Calculated properties

cubic Mn3SnC (Pm-3m, no. 221) by DFT (r2SCAN) → cell volume per atom 13.7 Å^3/atom
orthorhombic TiGaGe(1 1 1) surface (Cmcm, no. 63) by DFT (r2SCAN) → surface energy γ 1.39 J m⁻²